Within r2SCAN+rVV10, a Fe-for-Si substitution in Ir2Si (space group Pnma, orthorhombic) (1/8 substitution) (remark: doubtful: it includes the strain energy of another functional's geometry) is found to have a substitution energy E_sub of 1.49 eV.
A Li-for-Zn substitution in Ti2Ir2Co2ZnGa (space group P-4m2, tetragonal) (1/4 substitution) was studied in DFT (r2SCAN), where its substitution energy E_sub equals 0.62 eV.
A Zn-for-In substitution in Zr4InN2 (space group Cmcm, orthorhombic) (1/4 substitution) was studied in DFT (r2SCAN), where its substitution energy E_sub equals -0.24 eV.
Within DFT (r2SCAN), Bi substituting for Ge in Ge2SnTe4 (space group P-1) (1 in 10) is found to have a substitution energy E_sub of -0.41 eV.